DFT results

## Ga$_{2}$SbP [P$\bar{4}$m2, tetragonal]
r2SCAN results
enthalpy of mixing ΔH$_{mix}$ from the F$\bar{4}$3m end members GaSb and GaP: 79.76 meV/atom